Compound; System; Functional; Remark; Core-level Cl 2p3/2 binding energy (from the vacuum level of the adsorbate-free surface, calibrated to one measured line) [eV]
Ge(100)-(2×1), with one H on each dimer atom; "Cl atom (in Cl2MoO2; bonded to Mo; one of 2 alike) of reacted MoO2Cl2 (inserted into a surface Ge-Ge bond), coverage 0.78 per nm²"; r2SCAN ΔSCF on r2SCAN+rVV10 geometries; "its lab check passed, but had no case like this; other products may be lower; less sure, as electrons probably drifted into a level that the hole pulls down"; 202.83